Calculated properties

r²SCAN+rVV10//rev-vdW-DF2 run on surface reaction Al(C₂H₅)₂* + TiCl₄* ⟶ Al(C₂H₅)₂Cl* + TiCl₃* on the Al-terminated Al₃Ti(110) slab (remark: this method puts whole depositions too far uphill; may include the slab's own magnetism) finished: reaction energy (each species adsorbed separately) = 0.31 eV
rev-vdW-DF2 run on Ru(PF₃)₄* dissociation to Ru(PF₃)₃* + PF₃* on RuAl(100)-Al (remark: this method puts whole depositions too far uphill; an adsorbate has partly split) finished: reaction energy (each species adsorbed separately) = -2.14 eV
optB88-vdW//r²SCAN+rVV10 run on bare TiN(100) slab, reaction Hf(OiPr)4 → Hf(OiPr)3* + OiPr* (Hf(OiPr)4 = tetraisopropoxohafnium), 1.78 nm² supercell (remark: not checked against measurements) finished: reaction energy (from the separated reactants to the adsorbed products, with the surface annealed) = -2.58 eV
optB88-vdW//rev-vdW-DF2 run on reaction C6H6* → cyclo[CCHCHCHCHCH]* + H* on Si-terminated C54-TiSi2(111) (remark: not checked against measurements) finished: reaction energy (each species adsorbed separately) = 0.07 eV
optB88-vdW//rev-vdW-DF2 run on dissociation step *CHCCCH₂CHC → *CCHCH₂CC + *CH on the (111) facet of Ir (remark: not checked against measurements) finished: reaction energy (each species adsorbed separately) = -0.11 eV
optB88-vdW//r²SCAN+rVV10 run on clean (0001) facet of Ru, reaction HfCp2Me2 → Hf(C5H5)Me2* + C5H5* (HfCp2Me2 = bis(cyclopentadienyl)dimethylhafnium), 1.01 nm² supercell (remark: not checked against measurements) finished: reaction energy (from the separated reactants to the adsorbed products) = -3.10 eV
rev-vdW-DF2 run on the reaction SiHCl3* → SiCl3* + H* on Co/Si-terminated CoSi(100) (remark: not checked against measurements; a pose with a barely broken bond is lower) finished: reaction energy (each species adsorbed separately) = -0.46 eV
RPBE//rev-vdW-DF2 run on decomposition of chemisorbed or physisorbed CHCHNH₂ to surface-bound CHCHNH and H on Al/Ni-terminated NiAl(110) (remark: not checked against measurements) finished: reaction energy (each species adsorbed separately) = -0.35 eV